First-principles data

formula	symmetry	system	functional	vacuum work function [eV]
monoclinic Al3CuHf2(010) surface	Cm	d_slab = 6.4 Å	DFT-PBEsol	4.47
tetragonal Si3CGe2(100) surface	I-4m2	d_slab = 5.4 Å	DFT (LDA)	5.03